We ran PBE on RhRu3 (P-6m2) (-1.5% biaxial strain in the (0001) plane) and found that its lattice strain Δd/d0 of the (0001) planes is 0.923 %.
When Co5Cu (P-3m1) (+1.6% biaxial strain in the (0001) plane) is calculated with PBE, the lattice strain Δd/d0 of the (0001) planes is -0.920 %.
When PtSe2Te2Ti (P3m1) (+0.75% biaxial strain in the (0001) plane) is calculated with PBE+D3(BJ), the lattice strain Δd/d0 of the (0001) planes is -0.740 %.
When ZnPb2SnO5 (P3m1) (-0.8% biaxial strain in the (0001) plane) is calculated with rev-vdW-DF2, the lattice strain Δd/d0 of the (0001) planes is 0.939 %.